Calculated properties

In₂Na₃F₅ (space group I4/mmm, no. 139) by DFT (PBEsol) (remark: doubtful) -> effective mass of electrons 0.71 mₑ
GaIn₂N₃ (space group I4/mmm, no. 139) by DFT (PBE) (remark: doubtful: the gap is so narrow that the bands may be inverted) -> effective mass of electrons 0.08 mₑ